Rb₂ZrW₃O₁₂ in C2 by r2SCAN → cohesive energy with spin-orbit coupling 6.15 eV/atom
CuMg2IrO6 in P1 by r2SCAN → cohesive energy with spin-orbit coupling 4.69 eV/atom
K₂HfWO₆ in Fm3̄m by r2SCAN → cohesive energy with spin-orbit coupling 6.02 eV/atom
Rb3Ta3O6(BO3)2 in P-62m by r2SCAN → cohesive energy with spin-orbit coupling 6.41 eV/atom
CaOsF6 in R-3 by r2SCAN → cohesive energy with spin-orbit coupling 4.66 eV/atom
IrP2 in P21/c by r2SCAN → cohesive energy with spin-orbit coupling 5.21 eV/atom
Mg₂HfS₄ in P4₁22 by r2SCAN → cohesive energy with spin-orbit coupling 4.74 eV/atom
Li5OsO5 in C2/m by r2SCAN → cohesive energy with spin-orbit coupling 4.58 eV/atom